CsSc(SO4)2 (P-3m1) by r2SCAN meta-GGA -> magnetization M 0.00 μB/atom
tetragonal Bi2NdO4Br (P4/mmm, #123) by DFT (PBE) (remark: 4f moments left out) -> magnetization M 0.00 μB/atom
monoclinic NiLi6N3 (Cm, #8) by r2SCAN meta-GGA -> magnetization M 0.00 μB/atom
tetragonal La2SbAs2 (P4/nmm, #129) by r2SCAN meta-GGA -> magnetization M 0.00 μB/atom
rhombohedral AlF3 (R32, #155) by r2SCAN meta-GGA -> magnetization M 0.00 μB/atom
tetragonal RhTa (P4/mmm, #123) by DFT (PBE) -> magnetization M 0.00 μB/atom
tetragonal FeNiRb2O4 (I-4, #82) by r2SCAN+U -> magnetization M 0.25 μB/atom
monoclinic NS2O2 (Cm, #8) by r2SCAN+D4 -> magnetization M 0.00 μB/atom
NaPt2IO8 (C2/m) by r2SCAN meta-GGA -> magnetization M 0.03 μB/atom
ScSeF (I4/m) by r2SCAN meta-GGA -> magnetization M 0.00 μB/atom
rhombohedral Al10Ir7Co2 (R-3m, #166) by r2SCAN meta-GGA -> magnetization M 0.00 μB/atom
Hg2Pd2Se3S (P1) by optB86b-vdW -> magnetization M 0.00 μB/atom
NaV2HSe2 (P4/mmm) by r2SCAN+rVV10 -> magnetization M 0.00 μB/atom
orthorhombic TaCaF7 (Imma, #74) by r2SCAN meta-GGA -> magnetization M 0.00 μB/atom
cubic TaK3Te4 (I-43m, #217) by r2SCAN+rVV10 -> magnetization M 0.00 μB/atom
cubic SrTeO3 (P213, #198) by r2SCAN meta-GGA -> magnetization M 0.00 μB/atom
orthorhombic Ga4Y3 (Immm, #71) by DFT (PBE) -> magnetization M 0.00 μB/atom
monoclinic C7N2S2F5 (C2/c, #15) by r2SCAN+D4 -> magnetization M 0.00 μB/atom
trigonal VCrCsCl6 (P3m1, #156) by r2SCAN+rVV10 -> magnetization M 0.00 μB/atom
cubic ScLaF6 (Fm-3m, #225) by r2SCAN meta-GGA -> magnetization M 0.00 μB/atom
tetragonal Mn4NaO8 (P41, #76) by r2SCAN+U (remark: the magnetic order is undecided) -> magnetization M 1.00 μB/atom
monoclinic Ru4LaSrAs4 (C2/m, #12) by r2SCAN meta-GGA -> magnetization M 0.00 μB/atom
monoclinic FeCsSiO4 (Cc, #9) by r2SCAN meta-GGA -> magnetization M 0.00 μB/atom
orthorhombic GaCu2Te3 (Imm2, #44) by r2SCAN+rVV10 -> magnetization M 0.00 μB/atom
trigonal CrBe2LiO4 (P3m1, #156) by r2SCAN+U -> magnetization M 0.00 μB/atom
tetragonal NiH2 (I41/amd, #141) by r2SCAN meta-GGA -> magnetization M 0.00 μB/atom
tetragonal Sn2Cu2Sr (I4/mmm, #139) by r2SCAN meta-GGA -> magnetization M 0.00 μB/atom
VReB3 (Cmcm) by DFT (PBE) -> magnetization M 0.00 μB/atom
tetragonal Ho5O5Br3Cl2 (P4/nmm, #129) by r2SCAN+rVV10 (remark: 4f moments left out) -> magnetization M 0.00 μB/atom
tetragonal LuRbF4 (P4/mmm, #123) by DFT (PBE) -> magnetization M 0.00 μB/atom
monoclinic NbIBr3 (Cm, #8) by r2SCAN+rVV10 -> magnetization M 0.00 μB/atom
HfBeB (P63/mmc) by r2SCAN meta-GGA -> magnetization M 0.00 μB/atom